## CrRh2Sn (I4/mmm)
r²SCAN results
near-Fermi-level density of states (DOS, window half-width ≈ 0.4 eV): 0.511 states/eV per atom
maximum spin magnetic moment on a single atom: 3.228 Bohr magnetons

## Zr2Ru3PdSi3 (Amm2), neutral missing Zr atom (V(Zr)), 36-atom simulation cell
r²SCAN results
near-Fermi-level density of states (DOS, window half-width ≈ 0.4 eV): 0.535 states/eV per atom

## Hf2TiSe4Te2, neutral Se vacancy (site 2 of 4) in a sheet, 27-atom cell
GGA-PBEsol results
near-Fermi-level density of states (DOS, window half-width ≈ 0.4 eV): 0.478 states/eV per atom

## WTi2Si2C5 (R3m), N-for-C substitution (N(C)) (site 3 of 5), 1/20 substitution
HSE12s results
remark: doubtful: the cells may differ in a second way, such as a distortion that only some of them made, so their differences needn't come from the stated change
near-Fermi-level density of states (DOS, window half-width ≈ 0.4 eV): 0.206 states/eV per atom

## Ti5In3 (Cmmm), Sn substituting for In (next to 4 In and 8 Ti), 1 in 12
optB88-vdW results
near-Fermi-level density of states (DOS, window half-width ≈ 0.4 eV): 1.264 states/eV per atom

## ZrIrP (Pnma), Te-for-P substitution (Te(P)), 1/8 substitution
r²SCAN results
near-Fermi-level density of states (DOS, window half-width ≈ 0.4 eV): 0.308 states/eV per atom

## TaTi9Rh6 (Cmmm), near configuration
r2SCAN+SOC results
near-Fermi-level density of states (DOS, window half-width ≈ 0.4 eV): 0.823 states/eV per atom

## Nb4SbSe8 (F-43m)
GGA-PBEsol results
near-Fermi-level density of states (DOS, window half-width ≈ 0.4 eV): 0.637 states/eV per atom